| Crystal | Symmetry | System | Theory | Remark | Result |
|---|---|---|---|---|---|
| Ge3Hf2N8Si | No. 12 | - | r²SCAN+D3(BJ)-ATM | - | formation enthalpy -0.67 eV/atom |
| MgTe3Zn2 | No. 20 | - | DFT (LDA) | - | computed minimum vertical band gap 1.471 eV |
| As2AuCs4Cu | No. 12 | 6 GPa | DFT-r2SCAN | doubtful | average electronic part of the relative permittivity 7.709; long-wavelength refractive index n_∞ averaged over polarisation directions 2.776 |
| AsC2Nb3 | No. 194 | - | DFT-HSE06 | - | cell volume per atom 13.0 Å³/atom |
| AgAsBa2O6 | No. 87 | at the lattice parameters of Ba2AgSbO6 | DFT-PBEsol | - | computed bandgap 0.42 eV |
| CdHgS4Zn2 | No. 160 | -4.5% strain along [11-20], no Poisson relaxation | Stillinger-Weber (force field) | without LO-TO splitting | top zone-centre optical mode 472 cm-1 |
| BaMgTe2 | No. 166 | - | DFT (LDA) | - | harmonic mean of the directional hole effective masses 0.268 m_e; G_VRH 20.85 GPa; modulus of elasticity (Hill average) 53.92 GPa; elastic modulus C11 65.50 GPa; elastic modulus C12 30.12 GPa |
| SrYZn | No. 139 | - | DFT (LDA) | - | N(E) within ~0.2 eV of E_F 1.559 states/eV per atom |
| rhombohedral BaO3Ti | - | (10-10) biaxial strain, ε_∥ = +3%, ε_⊥ = 0 | mBEEF | - | ΔE vs. the undeformed cell 15.30 meV per atom; average in-plane stress (tensile positive) 6.142 GPa |
| Cu2RhSc | No. 139 | - | r²SCAN-L | - | cell volume per atom 14.2 Å³/atom |
| Ag2S3SeY2 | No. 8 | - | DFT (LDA) | - | cell volume per atom 22.2 Å³/atom |
| CaAgZn2 | R-3m | - | HISS+SOC | - | computed bandgap 0.00 eV |
| Ca4PbTe5 | No. 139 | - | AK13 | - | computed minimum vertical band gap 1.894 eV |
| KP2Pd2 | No. 139 | - | DFT-HSE06 | - | cell volume per atom 21.9 Å³/atom |
| Ag2AlInS2Se2 | No. 5 | - | PBEsol+D3(BJ) | doubtful: it includes the strain energy of another functional's geometry | formation enthalpy -0.48 eV/atom |
| InO6Sc3 | No. 164 | - | DFT-r2SCAN | - | electron band mass 0.52 m_e |